DFT results

formula & space group & case & theory & remark & enthalpy of formation [eV atom⁻¹] \\
\hline
ZnSiSbAs & I2$_{1}$2$_{1}$2$_{1}$ & - & r2SCAN meta-GGA & - & -0.11 \\
Zn2SnTe4 & I-42m & - & DFT (PBEsol) & - & -0.25 \\
InGaSeTe & R3m & - & r²SCAN+D3(BJ) & - & -0.50 \\
InGaSe$_{2}$ & P3m1 & - & DFT-LDA & - & -0.52 \\
La2Cu6In & P-3m1 & - & MS-PBEl & doubtful: it includes the strain energy of another functional's geometry & -0.16 \\
K$_{3}$BBi$_{2}$ & C2/c & - & PET-MAD-S 1.6 (machine-learned potential) & - & -0.20 \\
Sn2Cr3Se8 & C2/m & - & MACE-MPA-0 (machine-learned potential) & - & -0.44 \\
Ag$_{2}$TiN$_{2}$ & P$\bar{3}$m1 & - & r²SCAN+SOC & - & -0.34 \\
B$_{6}$P$_{2}$AsSb$_{3}$ & P3m1 & - & HSE06 hybrid DFT & - & 0.13 \\
Pb$_{3}$SnSe$_{2}$Te$_{2}$ & P4/mmm & - & mBEEF & doubtful: it includes the strain energy of another functional's geometry & -0.40 \\
La2Ni4ZnGa3 & P-4m2 & - & MACE-MPA-0 (machine-learned potential) & - & -0.52 \\
LaWN$_{3}$ & C2/m & - & DFT (PBEsol) & - & -1.02 \\
TaMoSi$_{2}$C$_{4}$ & P3m1 & P3m1 chemical order, 30% hetero-pairs & HSE06 hybrid DFT & doubtful: it includes the strain energy of another functional's geometry & 0.18 \\
Au$_{4}$SnSb & P4mm & - & SevenNet-l3i5 (machine-learned potential) & doubtful: it relaxed to a cell whose proportions differ from the given one's by over 8% & -0.07 \\
Y$_{3}$SiC & Pm$\bar{3}$m & - & PET-OMat-S (machine-learned potential) & - & -0.52 \\
Mo$_{4}$SnSTe$_{9}$ & Cm & - & PET-OMat-S (machine-learned potential) & doubtful: it includes the strain energy of another functional's geometry & -0.22 \\